DFT results

We ran r²SCAN on a Li interstitial in β-trisilicon tetranitride (space group P6₃/m, no. 176) (q = +1) (remark: rough, as an atom is too loosely held to be harmonic) and found that its harmonic lithium–nitrogen stretch constant for the 6 closest nitrogen atoms is -0.8 eV/Å².